DFT results

HSE06 ΔSCF on r²SCAN+rVV10 geometries predicts that a surface O atom (bonded to N and 2 Hf; 0.2 Å below the adsorbate-free surface's top heavy atom) beside reacted XeF2 (split into Xe (with no bond to the surface) and 2 × F (on Hf)) on aminated monoclinic HfO2(001), with 3.8 bridging NH2 and 3.8 bridging OH per nm² (coverage 0.95 per nm²) (remark: its lab check passed, but had no case like this; the surface is metastable, as it has a lower form; other products may be lower) has an O 1s core ionization energy (relative to the vacuum level of the surface with no adsorbate, calibrated using one experimental peak) of 537.55 eV and an O 1s binding energy shift relative to the substrate peak of 2.85 eV.
PBEsol ΔSCF on r²SCAN+rVV10 geometries gives a surface O atom (bonded to H and 3 Zn; 1.7 Å below the adsorbate-free surface's top heavy atom) beside reacted HF (split into F (on Zn) and H (on O)) on fluorinated wurtzite ZnO(10-10), with 11.9 F per nm² (coverage 0.75 per nm²) (remark: its lab check passed, but had no case like this; the surface is metastable, as it has a lower form; other products may be lower) an O 1s core ionization energy (relative to the vacuum level of the surface with no adsorbate, calibrated using one experimental peak) of 539.44 eV and an O 1s binding energy shift relative to the substrate peak of 2.25 eV.